MoS2 on ZrNCl / r²SCAN+rVV10 / binding energy 14.7 meV/Å² / spacing 3.40 Å / interface dipole 0.0778 eV
GaSe on MoO3 / r²SCAN+rVV10 (remark: unreliable, as it has next to no gap) / binding energy 9.50 meV/Å² / spacing 3.08 Å